Simulation summary

Within CCSD(T)//ωB97X-D3(BJ), the gas-phase ion-pair formation e⁻ + TaF2 → TaF⁺ + F⁻ + e⁻ (remark: not checked against measurements; a ground state's spin is unsure) is found to have a thermodynamic threshold energy at 0 K of 10.83 eV.
Ge substituting for Zn, with H added, near the a-Al2O3/a-InGaZn4O7 interface (at a depth of 2.3 Å in amorphous InGaZn4O7 from interface 1) was studied in TASK (remark: one site in one model; a metastable level in HSE06; the glass itself may hold the carrier; includes a wider rearrangement of the stack; the same calculation in HSE06 missed its lab check), where its (+2/+1) charge transition level above the VBM of amorphous InGaZn4O7 equals 0.63 eV.
Within HSE06, wurtzite AlN with In on 8.33% of the cation sites, with the dopants filling adjacent basal planes in turn (stress-free, Al44In4N48 cell) is found to have a κ_⊥ (static, perpendicular to c, fixed strain) of 8.04 and a static dielectric constant along c at fixed strain of 9.35.
An O atom (bonded to 4 Ga; 3.08 Å from the defect) at an O vacancy holding one H (charge +1; as H on metal; the missing O was bonded to 3 Ga; nearest metals Ga at 1.7 Å, Ga at 2.0 Å, Ga at 2.0 Å, Ga at 2.9 Å and Ga at 3.1 Å) in Ga2O3 (amorphous) was studied in r2SCAN (remark: not checked against measurements; a learned potential made the glass; without the cell's charged background, about 0.2 eV higher per unit of positive charge; with the core hole its sign may differ), where its initial-state O 1s core-level binding energy shift relative to the O average in the defect-free film equals 0.34 eV and its O 1s BE shift (initial state only, same atom, defective minus pristine) equals 0.04 eV.
Ta at the Σ11 [1-10] symmetric tilt grain boundary with (113) boundary plane in fcc Rh (sitting substitutionally on Rh positions, solute excess counted as 2.78 solute atoms per nm²) was studied in LAK + Landauer transport (remark: the same calculation in r2SCAN missed its lab check on pure metals' clean boundaries; the solute hardly binds there; the solute's site lies off the boundary plane; may not be converged), where its ΔRA relative to the clean boundary equals 0.112 fΩ m², its AR equals 0.298 fΩ m², its mean electron reflection probability equals 41.5 % and its area-normalized Landauer conductance equals 1.395 ×10¹⁵ S/m².
wurtzite-structure AlN with 33.3% of its cation sites occupied by Yb (fully relaxed, single Al32Yb16N48 SQS, single domain) was studied in r2SCAN+rVV10, where its e33^clamped-ion equals -0.49 C/m², its internal-strain term of e33 equals 2.67 C/m² and its clamped-ion elastic modulus C33 equals 366 GPa.
A surface In atom (bonded to 4 O, and to Cl of the adsorbate; 1.2 Å below the adsorbate-free surface's top heavy atom) beside intact adsorbed ZrCl4 on pristine surface of amorphous InGaZnO4 (at a coverage of 0.86/nm²) was studied in r2SCAN ΔSCF on r2SCAN+rVV10 geometries (remark: its lab check passed, but had no case like this; one small patch, and a learned potential made the glass), where its E_B(In 3d5/2) − E_B(substrate In 3d5/2) equals 0.28 eV, its ΔBE_initial(In 3d5/2) vs. substrate peak equals 0.22 eV and its final-state relaxation term in BE(In 3d5/2) − BE(substrate In 3d5/2) equals 0.06 eV.
Within transition-state theory on rev-vdW-DF2//r2SCAN+rVV10 (no better than guessing on published processes), the initial uptake of bis(cyclopentadienyl)dihydridomolybdenum with no inhibitor on NH2/NH-terminated a-Si3N4 (4.3 and 4.3 nm⁻², respectively) versus OH-terminated a-SiO2 (4.1 nm⁻²) (precursor gas at 10 Pa) (remark: this method missed its lab check on sticking probabilities; first steps on ideal surfaces, not a film's selectivity; one patch of a glass that a learned potential made; the slab has a lower form; this approach missed its lab check on selectivity; uptake on SiO2 may be too high) is found to have a difference in log10 uptake rate between Si3N4 and SiO2 (350 °C, first minus second) of -9.8.